{"compound": "CaLaPt4", "space_group": "F-43m", "method": "r2SCAN meta-GGA", "calculated band gap E_g [eV]": 0.00}
{"compound": "Ba2Cu(OH)6", "space_group": "P21/c", "method": "HSE06 hybrid DFT", "calculated band gap E_g [eV]": 4.31}
{"compound": "monoclinic Sr2CrF8", "space_group": "C2/m", "method": "HSE06 hybrid DFT", "calculated band gap E_g [eV]": 3.01}
{"compound": "Ni6AlSi", "space_group": "P4/mmm", "method": "r2SCAN meta-GGA", "calculated band gap E_g [eV]": 0.00}
{"compound": "Ta3SBr7", "space_group": "Cm", "method": "HSE06 hybrid DFT", "calculated band gap E_g [eV]": 1.58}
{"compound": "monoclinic Ba2Bi2S5", "space_group": "C2/m", "method": "HSE06 hybrid DFT", "calculated band gap E_g [eV]": 1.97}
{"compound": "Tl2CuRhBr6", "space_group": "Fm-3m", "method": "HSE06 hybrid DFT", "calculated band gap E_g [eV]": 1.04}
{"compound": "monoclinic C11H9BrO4", "space_group": "P21", "method": "HSE06 hybrid DFT", "calculated band gap E_g [eV]": 2.93}
{"compound": "monoclinic C2H6N4S2", "space_group": "C2/c", "method": "HSE06 hybrid DFT", "calculated band gap E_g [eV]": 4.69}
{"compound": "Na3Sr3SbAs2", "space_group": "P-62m", "method": "r²SCAN+rVV10", "calculated band gap E_g [eV]": 1.32}
{"compound": "monoclinic BaPb2Sn3Te6", "space_group": "C2/m", "method": "r²SCAN+rVV10", "calculated band gap E_g [eV]": 0.90}
{"compound": "orthorhombic CeY2UO8", "space_group": "Pmmm", "method": "HSE06 hybrid DFT", "calculated band gap E_g [eV]": 2.85}